DFT results

At the derived from HSE06 and from an estimate of the branch point (r2SCAN) level, CdIn2GeN4 (I-42m) shows an E_BP − E_CBM (shifted) of 0.64 eV.
At the derived from HSE06 and from an estimate of the branch point (r2SCAN+rVV10) level, tellurium trioxide (Cmcm) shows an E_BP − E_CBM (shifted) of 0.76 eV.
According to derived from HSE06 and from an estimate of the branch point (r2SCAN+rVV10), Tl3Ga5O12 (Pc) has an E_BP − E_CBM (shifted) of 1.010 eV.
At the derived from HSE06 and from an estimate of the branch point (r2SCAN) level, ordered In0.5Al0.5N (Pna21) shows an E_BP − E_CBM (shifted) of -0.31 eV.
At the derived from HSE06 and from an estimate of the branch point (r2SCAN+rVV10) level, Mg4HgAl2Te4Se4 (I-4m2) shows an E_BP − E_CBM (shifted) of -0.82 eV.
At the derived from HSE06 and from an estimate of the branch point (r2SCAN) level, Zn2SnGeN4 (Pmn21) shows an E_BP − E_CBM (shifted) of -0.07 eV.
At the derived from HSE06 and from an estimate of the branch point (r2SCAN+rVV10) level, Hg5Al2Te8 (I-4m2) shows an E_BP − E_CBM (shifted) of -0.41 eV.
At the derived from HSE06 and from an estimate of the branch point (r2SCAN+rVV10) level, ordered Ga0.875Al0.125Sb (F-43m) shows an E_BP − E_CBM (shifted) of -0.79 eV.